Computed values

formula; space group; case; theory; result
SmRh2Ge2; I4/mmm; -; r2SCAN meta-GGA; "5d-projected local density of states at the Fermi level per eV per samarium atom 0.79; 4d-projected local density of states at the Fermi level per eV per rhodium atom 0.53; 4s-projected local density of states at the Fermi level per eV per germanium atom 0.026; 4p-projected local density of states at the Fermi level per eV per germanium atom 0.27"
PuTe2O6; P21/c, #14; -; r2SCAN meta-GGA; "C11 131 GPa; C12 26.8 GPa; C13 23.7 GPa; C22 110 GPa; C23 29.4 GPa; C33 57.8 GPa"
InSbS; C2/m; -; r²SCAN+rVV10; "m_h* (2° from a*) 0.27 m_0; hole effective mass m_h* at 2° from [001] 1.8 m_0; m_h* along b 2.8 m_0"
WNb2Se2S4; Cm, #8; -; r²SCAN+rVV10; "logarithmic volume derivative of the magnetic moment 5.92; B 38.9 GPa"
HoSeO3F; P21/c, #14; -; r2SCAN meta-GGA; E(VB) − E(VB−1) 0.00 eV
intermetallic TiNb2Ir; Ama2, #40; -; r2SCAN meta-GGA; "imaginary part of the dielectric constant due to interband transitions at 0.5 eV 83; imaginary part of the dielectric constant due to interband transitions at 0.75 eV 61; imaginary part of the dielectric constant due to interband transitions at 1 eV 53; imaginary part of the dielectric constant due to interband transitions at 1.25 eV 51; imaginary part of the dielectric constant due to interband transitions at 1.5 eV 45; imaginary part of the dielectric constant due to interband transitions at 2 eV 36"
Tl2U3O14Te2; P-1, #2; -; r²SCAN shifted to the HSE06 gap; "refractive index in the long-wavelength limit 1.98; high-frequency dielectric constant 3.94; n at 589 nm 2.04; long-wavelength refractive-index anisotropy 0.112; optical birefringence at 589 nm 0.112; V-number 25"
Rb3LiZn2F9; P-3m1; -; r2SCAN meta-GGA; cell volume per atom 14 Å³/atom
intermetallic Zr3RuCu; Cmcm, #63; ruthenium-99 Mössbauer spectra; r2SCAN meta-GGA; "δ(Ru) relative to metallic Ru 0.23 mm/s; signed quadrupole coupling constant (QCC) of Ru 0.09 mm/s; electric field gradient V_zz at Ru 1.11 ×10²¹ V/m²; asymmetry parameter of the electric field gradient at Ru 0.23"
C12H6N2O4Pb; Pmn21, #31; -; r²SCAN+rVV10; "C44 11.3 GPa; C55 16.7 GPa; C66 2.7 GPa"
Ag4BeF6; Cc; -; r2SCAN meta-GGA; "hole effective mass at 18 degrees from the direction perpendicular to the ab plane 3.6 m_0; m_h* along b 8.6 m_0; hole effective mass at 18° from the a axis 26 m_0"
calcium aluminum telluride (CaAl2Te4); I422, #97; -; r²SCAN+rVV10; bulk modulus K 31 GPa
potassium thallium indium chloride (K2Tl3InCl6); C2/m, #12; -; r²SCAN+rVV10; "electron effective mass along b 0.31 m_0; electron mass parallel to the c-axis 0.37 m_0; effective mass of electrons normal to the (100) plane 1.4 m_0"
C13H17N3O (aminopyrine); P21, #4; -; r²SCAN+rVV10 shifted to the HSE06 gap; "energy at which direct absorption first reaches 1 per micrometre 4.79 eV; theoretical E_onset − E_g 0.11 eV; energy at which direct absorption first reaches 10 per micrometre 4.83 eV; optical absorption coefficient for vertical transitions at a wavelength of 589 nm 0.00 per μm; limiting efficiency of a 0.5-micrometre-thick solar cell based on the direct absorption spectrum 0.0 %"
calcium molybdenum oxide (Ca3MoO6); R-3, #148; -; r2SCAN meta-GGA; "slope of E_g versus pressure 15.6 meV/GPa; theoretical volumetric deformation potential of the energy gap -1.83 eV; theoretical direct-gap volume deformation potential a_V -1.83 eV; B 117 GPa"
La5Sb4As; I4/mmm, #139; -; r²SCAN+rVV10; "5d-projected local density of states at the Fermi level per eV per lanthanum atom 0.056; 4f-projected local density of states at the Fermi level per eV per lanthanum atom 0.017; 5s-projected local density of states at the Fermi level per eV per antimony atom 0.00; 5p-projected local density of states at the Fermi level per eV per antimony atom 0.072; 4s-projected local density of states at the Fermi level per eV per arsenic atom 0.00; 4p-projected local density of states at the Fermi level per eV per arsenic atom 0.030"